First-principles data

Compound & Space group & Case & Method & Remark & Result \\
\hline
C10H4Cl5NO2S & P-1 & uniaxial strain ε = -3% along [001] & rVV10 & - & total energy per atom referenced to zero strain 0.457 meV/atom; axial stress under uniaxial loading (tensile positive) -0.335 GPa \\
TaNb3Ni8 & P3m1 & +1% biaxial strain in the (10-10) plane & PET-OMAD-S (machine-learned potential) & - & total energy per atom referenced to zero strain 2.363 meV/atom; ⟨σ∥⟩ (tension positive) 3.008 GPa \\
CrCo2PdN & P4/mmm & +1.6% uniaxial strain along [001] & PET-OMat-S (machine-learned potential) & - & total energy per atom referenced to zero strain 2.019 meV/atom; axial stress under uniaxial loading (tensile positive) 3.491 GPa \\
Ca2AuO2Cl & R-3m & -1% biaxial strain in the (0001) plane & DFT (r2SCAN) & - & total energy per atom referenced to zero strain 1.557 meV/atom; ⟨σ∥⟩ (tension positive) -1.335 GPa \\
barium bismuth oxide Ba2Bi2O5 & P2_1/c & uniaxial strain ε = -0.75% along [010] & SevenNet-0+D3(BJ) (machine-learned potential) & - & total energy per atom referenced to zero strain 0.231 meV/atom; axial stress under uniaxial loading (tensile positive) -0.488 GPa \\
Pb4Ga4GeS12 & P-42_1c & under biaxial strain of +1.2% in the (001) plane & DFT-PBEsol & - & total energy per atom referenced to zero strain 1.292 meV/atom; ⟨σ∥⟩ (tension positive) 0.738 GPa \\
Ba2Ge2AsP3 & C2 & +1.6% uniaxial strain along [001], other dimensions held & DFT (r2SCAN) & - & total energy per atom referenced to zero strain 2.018 meV/atom; axial stress under uniaxial loading (tensile positive) 1.627 GPa \\
uranium bismuth oxide UBi2O6 & P-3m1 & under biaxial strain of +3% in the (0001) plane & SevenNet-0+D3(BJ) (machine-learned potential) & - & total energy per atom referenced to zero strain 16.85 meV/atom; ⟨σ∥⟩ (tension positive) 6.214 GPa \\
lanthanum gold zinc silicide LaAuZn2Si & Imm2 & uniaxial strain ε = -1.2% along [100] & PET-MAD-S 1.6 (machine-learned potential) & - & total energy per atom referenced to zero strain 0.785 meV/atom; axial stress under uniaxial loading (tensile positive) -1.105 GPa \\
ordered Cs0.75Rb0.25SnBi & Cm & uniaxial strain ε = -4.5% along [001] & DFT-PBEsol & - & total energy per atom referenced to zero strain 6.888 meV/atom; axial stress under uniaxial loading (tensile positive) -1.129 GPa \\
ordered Hf0.25Ti0.75O2 & Immm & +1.6% [100] uniaxial strain, lateral dimensions fixed & PET-MAD-S 1.6 (machine-learned potential) & - & total energy per atom referenced to zero strain 4.042 meV/atom; axial stress under uniaxial loading (tensile positive) 7.323 GPa \\
Ag-Cu-Bi compound AgCuBi & I4/mmm & uniaxial strain ε = +2.4% along [100] & PET-MAD-S 1.6 (machine-learned potential) & - & total energy per atom referenced to zero strain 2.392 meV/atom; axial stress under uniaxial loading (tensile positive) 1.582 GPa \\
LaZn3Al & I4mm & -1.6% uniaxial strain along [110] & PET-OMat-S (machine-learned potential) & - & total energy per atom referenced to zero strain 1.179 meV/atom; axial stress under uniaxial loading (tensile positive) -1.162 GPa \\
scandium germanide Sc5Ge3 & P6_3/mcm & under biaxial strain of -1.5% in the (0001) plane & hybrid DFT (HSE06) & - & total energy per atom referenced to zero strain 7.408 meV/atom; ⟨σ∥⟩ (tension positive) -4.060 GPa \\
Ta2SnO6 & C2/c & -2% uniaxial strain along [010] & PET-OMAD-S+D3(BJ) (machine-learned potential) & - & total energy per atom referenced to zero strain 2.127 meV/atom; axial stress under uniaxial loading (tensile positive) -2.649 GPa \\
chalcopyrite CdSnP2 & I-42d & -2% biaxial strain in the (100) plane & PET-OMat-S (machine-learned potential) & - & total energy per atom referenced to zero strain 5.217 meV/atom; ⟨σ∥⟩ (tension positive) -1.655 GPa \\
Na2H11PO8 & Pmn2_1 & +3% [100] uniaxial strain, lateral dimensions fixed & r2SCAN+D3(BJ) & - & total energy per atom referenced to zero strain 1.375 meV/atom; axial stress under uniaxial loading (tensile positive) 1.552 GPa \\
Ti3Mo4 & I4/mmm & +0.8% biaxial strain in the (001) plane & PET-MAD-S 1.6 (machine-learned potential) & - & total energy per atom referenced to zero strain 1.578 meV/atom; ⟨σ∥⟩ (tension positive) 1.915 GPa \\
ordered In0.5Al0.5P0.5As0.5 & P3m1 & +3% [1-100] uniaxial strain, lateral dimensions fixed & PET-OMAD-S+D3(BJ) (machine-learned potential) & - & total energy per atom referenced to zero strain 7.222 meV/atom; axial stress under uniaxial loading (tensile positive) 3.246 GPa \\
β-SnSe & Cmcm & -3% biaxial strain in the (001) plane & r2SCAN+rVV10 & - & total energy per atom referenced to zero strain 11.21 meV/atom; ⟨σ∥⟩ (tension positive) -2.388 GPa \\
Ti3AlN & Pm-3m & +3% biaxial strain in the (111) plane & DFT (r2SCAN) & doubtful & total energy per atom referenced to zero strain 15.82 meV/atom \\
beta-tridymite SiO2 & - & [11-20], [0001] shear strain component = +0.75% & non-SCC DFTB (tight binding) & - & total energy per atom referenced to zero strain 0.135 meV/atom; τ 0.357 GPa \\
strontium calcium zinc phosphide SrCaZnP2 & Cmc2_1 & under biaxial strain of -3% in the (001) plane, other dimensions fixed & DFT (r2SCAN) & - & total energy per atom referenced to zero strain 22.57 meV/atom; ⟨σ∥⟩ (tension positive) -5.391 GPa \\
cesium platinum iodide Cs2PtI6 & Fm-3m & under biaxial strain of +1.5% in the (111) plane & DFT (r2SCAN) & - & total energy per atom referenced to zero strain 1.151 meV/atom; ⟨σ∥⟩ (tension positive) 0.297 GPa \\
ordered Ga0.5Al0.5Se0.875S0.125 & P3m1 & under biaxial strain of +3% in the (0001) plane & rVV10 & - & total energy per atom referenced to zero strain 14.04 meV/atom; ⟨σ∥⟩ (tension positive) 2.818 GPa \\
uranium oxide U3O8 & Cmmm & under biaxial strain of +2.25% in the (010) plane & CHGNet 0.3.0 (machine-learned potential) & - & total energy per atom referenced to zero strain 12.98 meV/atom; ⟨σ∥⟩ (tension positive) 6.333 GPa \\
RuAsSe & P2_1 & under biaxial strain of +2% in the (001) plane & DFT-PBEsol & - & total energy per atom referenced to zero strain 14.30 meV/atom; ⟨σ∥⟩ (tension positive) 6.468 GPa \\
indium gold aluminum germanide In3AuAl3Ge2 & P-62m & under biaxial strain of +1.2% in the (10-10) plane & DFT (r2SCAN) & doubtful & total energy per atom referenced to zero strain 2.099 meV/atom \\
W2SSe2Te & P3m1 & +1.6% biaxial strain in the (0001) plane & SevenNet-0+D3(BJ) (machine-learned potential) & - & total energy per atom referenced to zero strain 6.580 meV/atom; ⟨σ∥⟩ (tension positive) 3.149 GPa \\
La-Pt-Ga compound LaPtGa2 & Cmmm & under biaxial strain of -1.5% in the (010) plane & PET-OMat-S (machine-learned potential) & - & total energy per atom referenced to zero strain 4.476 meV/atom; ⟨σ∥⟩ (tension positive) -2.225 GPa \\
potassium cadmium chloride K4CdCl6 & R-3c & under biaxial strain of +3% in the (0001) plane, other dimensions fixed & DFT (r2SCAN) & - & total energy per atom referenced to zero strain 5.419 meV/atom; ⟨σ∥⟩ (tension positive) 1.133 GPa \\
ordered Sc2In0.5Al0.25Ga0.25 & Imm2 & under biaxial strain of +4.5% in the (100) plane & PET-OMat-S (machine-learned potential) & - & total energy per atom referenced to zero strain 27.99 meV/atom; ⟨σ∥⟩ (tension positive) 3.988 GPa \\